First-principles data

At the HSE06 level, ordered NbS0.5Se0.5Te in P3m1 ((0001)-plane biaxial strain: +1%, cell clamped out of plane) shows a theoretical bandgap energy of 0.00 eV.

At the r2SCAN+SOC level, ordered ReSSe0.5Te0.5 in Pm shows a theoretical bandgap energy of 0.00 eV.

At the r2SCAN+D4 level, Al2C6Cl10N2S4 in P-1 (at 1.5 gigapascals) shows a theoretical bandgap energy of 0.94 eV.

According to DD-r2SCANH, BiGaO6Se in P312 has a theoretical bandgap energy of 3.64 eV.

At the optB88-vdW level, eta-AuSn4 in Ccce shows a theoretical bandgap energy of 0.00 eV.

At the PBEsol level, C2Ta in P6/mmm shows a theoretical bandgap energy of 0.00 eV.

At the r2SCANh level, HfO6Pb2Sr in P4mm shows a theoretical bandgap energy of 1.88 eV.

At the PBEsol level, ordered W0.25Mo0.75S0.5SeTe0.5 in P3m1 (remark: doubtful: the gap is so narrow that the bands may be crossed or inverted) shows a theoretical bandgap energy of 0.11 eV.

Measurements on unstrained MgSe (zinc blende, F-43m) find a band gap of 4.05 eV (300 K). At the PBEsol level, zinc-blende MgSe in F-43m (+1.12% shear strain between [001] and [110]) shows a theoretical bandgap energy of 2.49 eV.

According to HSE06, a sheet of SnMgSSe (+1.5% biaxial strain in its plane) has a theoretical bandgap energy of 2.03 eV.

According to HSE06, Fe2Mn5Pt3 in P4/mmm (lattice parameters set to Mn5Fe2Ni3 values) has a theoretical bandgap energy of 0.00 eV.

At the PBEsol level, AgAl2CuS4 in I-42m shows a theoretical bandgap energy of 1.30 eV.

According to SOGGA11, ordered ZnPbS0.5Se1.5 in P3m1 has a theoretical bandgap energy of 1.66 eV.

According to HSE06, Mg4PdRh in Cmmm has a theoretical bandgap energy of 0.00 eV.

According to vdW-DF-cx, HfZrZn2Ga4 in I4/mmm (+1% biaxial strain in the (110) plane) has a theoretical bandgap energy of 0.00 eV.

According to HSE06+D3, C4H5IN2O in P-1 (biaxial ε∥ = -3%, (010) plane) has a theoretical bandgap energy of 4.64 eV.

At the HSE06+D3 level, C10H22Cl4Se2Sn in C2/c (at 2 gigapascals) shows a theoretical bandgap energy of 4.00 eV.

According to HSE06, CaH6IrNa in P4/nmm has a theoretical bandgap energy of 4.78 eV.

At the LAK level, TiPtNiGa in F-43m shows a theoretical bandgap energy of 0.00 eV.

At the HSE06 level, Fe2InY2 in Cmmm (biaxial ε∥ = +0.8%, (010) plane) shows a theoretical bandgap energy of 0.00 eV.

When unstrained Se2Ta (2H, P63/mmc) is measured, the band gap is 0 eV (a metal, no gap). At the HSE06+D3(BJ) level, Se2Ta in R-3m (ε_[1-100] = +2.4%, uniaxial) shows a theoretical bandgap energy of 0.00 eV.

According to PBEsol+DMFT, CrPt12 in Im-3 (remark: not the ground state) has a theoretical bandgap energy of 0.00 eV.

According to HSEsol, CoCu4Nb in F-43m ((001)-plane biaxial strain: +3%, cell clamped out of plane) has a theoretical bandgap energy of 0.00 eV.

At the HSE06 level, NiO4Se in Cmcm (remark: not the ground state) shows a theoretical bandgap energy of 4.33 eV.